Calculated properties

[HSE06 ΔSCF on r2SCAN+rVV10 geometries] hydroxylated (0001) surface of wurtzite ZnO with 5.6 bridging OH groups per nm², surface Zn atom (bonded to 4 O; 1.2 Å below the adsorbate-free surface's top heavy atom; one of 4 alike) beside reacted Si2Cl6 (split into Cl5Si2 (on O) and Cl (on Zn)), adsorbed at an areal density of 0.92/nm² (remark: its lab check passed, but had no case like this; the slab has an unscreened polarization field; the slab's own field lowers the top's lines by roughly 0.2 eV against the substrate's; its calibration, in a metal, may not carry over; other products may be lower): Zn 2p3/2 binding energy (referenced to the vacuum level of the adsorbate-free surface, calibrated to one measured line) = 1024.50 eV